formula	system	theory	remark	result
gaseous ZnHPh	name: hydrido(phenyl)zinc	binary-encounter-Bethe (BEB) theory on G0W0 levels//ωB97X-D3(BJ)	not checked against measurements	electron collisional ionisation rate coefficient in a Maxwellian plasma with kT_e = 2 eV 6.6e-16 m³/s; electron collisional ionisation rate coefficient in a Maxwellian plasma with kT_e = 3 eV 4.7e-15 m³/s; electron collisional ionisation rate coefficient in a Maxwellian plasma with kT_e = 5 eV 2.7e-14 m³/s; electron collisional ionisation rate coefficient in a Maxwellian plasma with kT_e = 10 eV 1.3e-13 m³/s
gaseous GeMe3(NiPr2)	name: (diisopropylamino)trimethylgermane	binary-encounter-Bethe (BEB) theory on G0W0 levels//ωB97X-D3(BJ)	not checked against measurements	electron collisional ionisation rate coefficient in a Maxwellian plasma with kT_e = 2 eV 9.4e-16 m³/s; electron collisional ionisation rate coefficient in a Maxwellian plasma with kT_e = 3 eV 7.1e-15 m³/s; electron collisional ionisation rate coefficient in a Maxwellian plasma with kT_e = 5 eV 4.6e-14 m³/s; electron collisional ionisation rate coefficient in a Maxwellian plasma with kT_e = 10 eV 2.4e-13 m³/s
gaseous GaMe2(OEt)	name: ethoxodimethylgallium	binary-encounter-Bethe (BEB) theory on G0W0 levels//ωB97X-D3(BJ)	not checked against measurements	electron collisional ionisation rate coefficient in a Maxwellian plasma with kT_e = 2 eV 3.4e-16 m³/s; electron collisional ionisation rate coefficient in a Maxwellian plasma with kT_e = 3 eV 3e-15 m³/s; electron collisional ionisation rate coefficient in a Maxwellian plasma with kT_e = 5 eV 2.1e-14 m³/s; electron collisional ionisation rate coefficient in a Maxwellian plasma with kT_e = 10 eV 1.1e-13 m³/s
gaseous HfF4(CO)	name: carbonyltetrafluorohafnium	binary-encounter-Bethe (BEB) theory on G0W0 levels//ωB97X-D3(BJ)	not checked against measurements	electron collisional ionisation rate coefficient in a Maxwellian plasma with kT_e = 2 eV 2.9e-17 m³/s; electron collisional ionisation rate coefficient in a Maxwellian plasma with kT_e = 3 eV 5.1e-16 m³/s; electron collisional ionisation rate coefficient in a Maxwellian plasma with kT_e = 5 eV 5.9e-15 m³/s; electron collisional ionisation rate coefficient in a Maxwellian plasma with kT_e = 10 eV 4.7e-14 m³/s
gaseous Hf(vinyl)(OMe)3	name: trimethoxo(vinyl)hafnium	binary-encounter-Bethe (BEB) theory on G0W0 levels//ωB97X-D3(BJ)	not checked against measurements	electron collisional ionisation rate coefficient in a Maxwellian plasma with kT_e = 2 eV 6.7e-16 m³/s; electron collisional ionisation rate coefficient in a Maxwellian plasma with kT_e = 3 eV 5.3e-15 m³/s; electron collisional ionisation rate coefficient in a Maxwellian plasma with kT_e = 5 eV 3.3e-14 m³/s; electron collisional ionisation rate coefficient in a Maxwellian plasma with kT_e = 10 eV 1.7e-13 m³/s
gaseous H2O	name: water	binary-encounter-Bethe (BEB) theory on G0W0 levels//ωB97X-D3(BJ)	not checked against measurements	electron collisional ionisation rate coefficient in a Maxwellian plasma with kT_e = 2 eV 1.8e-17 m³/s; electron collisional ionisation rate coefficient in a Maxwellian plasma with kT_e = 3 eV 2.2e-16 m³/s; electron collisional ionisation rate coefficient in a Maxwellian plasma with kT_e = 5 eV 2e-15 m³/s; electron collisional ionisation rate coefficient in a Maxwellian plasma with kT_e = 10 eV 1.3e-14 m³/s
gaseous SbH2(SiH3)	name: dihydrido(silyl)antimony	binary-encounter-Bethe (BEB) theory on G0W0 levels//ωB97X-D3(BJ)	not checked against measurements	electron collisional ionisation rate coefficient in a Maxwellian plasma with kT_e = 2 eV 4.8e-16 m³/s; electron collisional ionisation rate coefficient in a Maxwellian plasma with kT_e = 3 eV 3.6e-15 m³/s; electron collisional ionisation rate coefficient in a Maxwellian plasma with kT_e = 5 eV 2.1e-14 m³/s; electron collisional ionisation rate coefficient in a Maxwellian plasma with kT_e = 10 eV 9.4e-14 m³/s
gaseous MnH(CO)5	name: pentacarbonylhydridomanganese	binary-encounter-Bethe (BEB) theory on G0W0 levels//ωB97X-D3(BJ)	not checked against measurements	electron collisional ionisation rate coefficient in a Maxwellian plasma with kT_e = 2 eV 3.8e-16 m³/s; electron collisional ionisation rate coefficient in a Maxwellian plasma with kT_e = 3 eV 2.8e-15 m³/s; electron collisional ionisation rate coefficient in a Maxwellian plasma with kT_e = 5 eV 1.8e-14 m³/s; electron collisional ionisation rate coefficient in a Maxwellian plasma with kT_e = 10 eV 1.1e-13 m³/s
gaseous AlMe2(OEt)	name: ethoxodimethylaluminium	binary-encounter-Bethe (BEB) theory on G0W0 levels//ωB97X-D3(BJ)	not checked against measurements	electron collisional ionisation rate coefficient in a Maxwellian plasma with kT_e = 2 eV 3.3e-16 m³/s; electron collisional ionisation rate coefficient in a Maxwellian plasma with kT_e = 3 eV 3e-15 m³/s; electron collisional ionisation rate coefficient in a Maxwellian plasma with kT_e = 5 eV 2.1e-14 m³/s; electron collisional ionisation rate coefficient in a Maxwellian plasma with kT_e = 10 eV 1.2e-13 m³/s
gaseous GeH3(OSiMe3)	name: (trimethylsiloxy)germane	binary-encounter-Bethe (BEB) theory on G0W0 levels//ωB97X-D3(BJ)	not checked against measurements	electron collisional ionisation rate coefficient in a Maxwellian plasma with kT_e = 2 eV 3.3e-16 m³/s; electron collisional ionisation rate coefficient in a Maxwellian plasma with kT_e = 3 eV 3.2e-15 m³/s; electron collisional ionisation rate coefficient in a Maxwellian plasma with kT_e = 5 eV 2.3e-14 m³/s; electron collisional ionisation rate coefficient in a Maxwellian plasma with kT_e = 10 eV 1.3e-13 m³/s
gaseous AsHI	name: hydridoiodoarsenic	binary-encounter-Bethe (BEB) theory on G0W0 levels//ωB97X-D3(BJ)	not checked against measurements	electron collisional ionisation rate coefficient in a Maxwellian plasma with kT_e = 2 eV 6.4e-16 m³/s; electron collisional ionisation rate coefficient in a Maxwellian plasma with kT_e = 3 eV 4.4e-15 m³/s; electron collisional ionisation rate coefficient in a Maxwellian plasma with kT_e = 5 eV 2.3e-14 m³/s; electron collisional ionisation rate coefficient in a Maxwellian plasma with kT_e = 10 eV 9.7e-14 m³/s
gaseous ZnEt2(PMe3)	name: diethyl(trimethylphosphine)zinc	binary-encounter-Bethe (BEB) theory on G0W0 levels//ωB97X-D3(BJ)	not checked against measurements	electron collisional ionisation rate coefficient in a Maxwellian plasma with kT_e = 2 eV 1.1e-15 m³/s; electron collisional ionisation rate coefficient in a Maxwellian plasma with kT_e = 3 eV 7.1e-15 m³/s; electron collisional ionisation rate coefficient in a Maxwellian plasma with kT_e = 5 eV 4.2e-14 m³/s; electron collisional ionisation rate coefficient in a Maxwellian plasma with kT_e = 10 eV 2e-13 m³/s
gaseous GaF3	name: gallium trifluoride	binary-encounter-Bethe (BEB) theory on Hartree-Fock orbitals with an ωB97M-V threshold	not checked against measurements; its ionization threshold is unsure	electron collisional ionisation rate coefficient in a Maxwellian plasma with kT_e = 2 eV 1.1e-17 m³/s; electron collisional ionisation rate coefficient in a Maxwellian plasma with kT_e = 3 eV 2e-16 m³/s; electron collisional ionisation rate coefficient in a Maxwellian plasma with kT_e = 5 eV 2.5e-15 m³/s
gaseous TaCl4(OCH2CF3)	name: tetrachloro(2,2,2-trifluoroethoxo)tantalum	binary-encounter-Bethe (BEB) theory on G0W0 levels//ωB97X-D3(BJ)	not checked against measurements	electron collisional ionisation rate coefficient in a Maxwellian plasma with kT_e = 2 eV 3.3e-16 m³/s; electron collisional ionisation rate coefficient in a Maxwellian plasma with kT_e = 3 eV 3.5e-15 m³/s; electron collisional ionisation rate coefficient in a Maxwellian plasma with kT_e = 5 eV 2.7e-14 m³/s; electron collisional ionisation rate coefficient in a Maxwellian plasma with kT_e = 10 eV 1.6e-13 m³/s
gaseous SiMe3(OEt)	name: ethoxytrimethylsilane	binary-encounter-Bethe (BEB) theory on G0W0 levels//ωB97X-D3(BJ)	not checked against measurements	electron collisional ionisation rate coefficient in a Maxwellian plasma with kT_e = 2 eV 3.3e-16 m³/s; electron collisional ionisation rate coefficient in a Maxwellian plasma with kT_e = 3 eV 3.2e-15 m³/s; electron collisional ionisation rate coefficient in a Maxwellian plasma with kT_e = 5 eV 2.4e-14 m³/s; electron collisional ionisation rate coefficient in a Maxwellian plasma with kT_e = 10 eV 1.3e-13 m³/s
gaseous Co(CO)(NO)(OH2)	name: aqua(carbonyl)(nitrosyl)cobalt	binary-encounter-Bethe (BEB) theory on G0W0 levels//ωB97X-D3(BJ)	not checked against measurements; spin-contaminated	electron collisional ionisation rate coefficient in a Maxwellian plasma with kT_e = 2 eV 7e-16 m³/s; electron collisional ionisation rate coefficient in a Maxwellian plasma with kT_e = 3 eV 3.9e-15 m³/s; electron collisional ionisation rate coefficient in a Maxwellian plasma with kT_e = 5 eV 1.9e-14 m³/s; electron collisional ionisation rate coefficient in a Maxwellian plasma with kT_e = 10 eV 8.9e-14 m³/s
gaseous GaMe2(Me-amd)	name: (N,N'-dimethylacetamidinato)dimethylgallium	binary-encounter-Bethe (BEB) theory on G0W0 levels//ωB97X-D3(BJ)	not checked against measurements	electron collisional ionisation rate coefficient in a Maxwellian plasma with kT_e = 2 eV 8.4e-16 m³/s; electron collisional ionisation rate coefficient in a Maxwellian plasma with kT_e = 3 eV 5.9e-15 m³/s; electron collisional ionisation rate coefficient in a Maxwellian plasma with kT_e = 5 eV 3.6e-14 m³/s; electron collisional ionisation rate coefficient in a Maxwellian plasma with kT_e = 10 eV 1.8e-13 m³/s
gaseous NbF5(PH3)	name: pentafluoro(phosphine)niobium	binary-encounter-Bethe (BEB) theory on G0W0 levels//ωB97X-D3(BJ)	not checked against measurements	electron collisional ionisation rate coefficient in a Maxwellian plasma with kT_e = 2 eV 7e-17 m³/s; electron collisional ionisation rate coefficient in a Maxwellian plasma with kT_e = 3 eV 9.6e-16 m³/s; electron collisional ionisation rate coefficient in a Maxwellian plasma with kT_e = 5 eV 9.5e-15 m³/s; electron collisional ionisation rate coefficient in a Maxwellian plasma with kT_e = 10 eV 6.8e-14 m³/s
gaseous BMe3(SMe2)	name: (dimethyl sulfide)trimethylboron	binary-encounter-Bethe (BEB) theory on G0W0 levels//ωB97X-D3(BJ)	not checked against measurements	electron collisional ionisation rate coefficient in a Maxwellian plasma with kT_e = 2 eV 5.5e-16 m³/s; electron collisional ionisation rate coefficient in a Maxwellian plasma with kT_e = 3 eV 4.7e-15 m³/s; electron collisional ionisation rate coefficient in a Maxwellian plasma with kT_e = 5 eV 3.1e-14 m³/s; electron collisional ionisation rate coefficient in a Maxwellian plasma with kT_e = 10 eV 1.6e-13 m³/s
gaseous Ge(SMe)4	name: tetrakis(methanethiolato)germane	binary-encounter-Bethe (BEB) theory on G0W0 levels//ωB97X-D3(BJ)	not checked against measurements	electron collisional ionisation rate coefficient in a Maxwellian plasma with kT_e = 2 eV 1.4e-15 m³/s; electron collisional ionisation rate coefficient in a Maxwellian plasma with kT_e = 3 eV 1e-14 m³/s; electron collisional ionisation rate coefficient in a Maxwellian plasma with kT_e = 5 eV 5.7e-14 m³/s; electron collisional ionisation rate coefficient in a Maxwellian plasma with kT_e = 10 eV 2.6e-13 m³/s
gaseous SiCl3(OiPr)	name: trichloro(isopropoxy)silane	binary-encounter-Bethe (BEB) theory on Hartree-Fock orbitals with an ωB97M-V threshold	not checked against measurements	electron collisional ionisation rate coefficient in a Maxwellian plasma with kT_e = 2 eV 2e-16 m³/s; electron collisional ionisation rate coefficient in a Maxwellian plasma with kT_e = 3 eV 2.3e-15 m³/s; electron collisional ionisation rate coefficient in a Maxwellian plasma with kT_e = 5 eV 1.9e-14 m³/s
gaseous Hf(NMe2)3(OH)	name: tris(dimethylamido)(hydroxo)hafnium	binary-encounter-Bethe (BEB) theory on Hartree-Fock orbitals with an ωB97M-V threshold	not checked against measurements	electron collisional ionisation rate coefficient in a Maxwellian plasma with kT_e = 2 eV 1.2e-15 m³/s; electron collisional ionisation rate coefficient in a Maxwellian plasma with kT_e = 3 eV 7.6e-15 m³/s
gaseous Zn(OH)(acac)	name: (acetylacetonato)(hydroxo)zinc	binary-encounter-Bethe (BEB) theory on G0W0 levels//ωB97X-D3(BJ)	not checked against measurements	electron collisional ionisation rate coefficient in a Maxwellian plasma with kT_e = 2 eV 3.8e-16 m³/s; electron collisional ionisation rate coefficient in a Maxwellian plasma with kT_e = 3 eV 3.1e-15 m³/s; electron collisional ionisation rate coefficient in a Maxwellian plasma with kT_e = 5 eV 2.1e-14 m³/s; electron collisional ionisation rate coefficient in a Maxwellian plasma with kT_e = 10 eV 1.2e-13 m³/s
gaseous SbBr	name: antimony monobromide	binary-encounter-Bethe (BEB) theory on G0W0 levels//ωB97X-D3(BJ)	not checked against measurements	electron collisional ionisation rate coefficient in a Maxwellian plasma with kT_e = 2 eV 6.8e-16 m³/s; electron collisional ionisation rate coefficient in a Maxwellian plasma with kT_e = 3 eV 4.3e-15 m³/s; electron collisional ionisation rate coefficient in a Maxwellian plasma with kT_e = 5 eV 2.2e-14 m³/s; electron collisional ionisation rate coefficient in a Maxwellian plasma with kT_e = 10 eV 9.1e-14 m³/s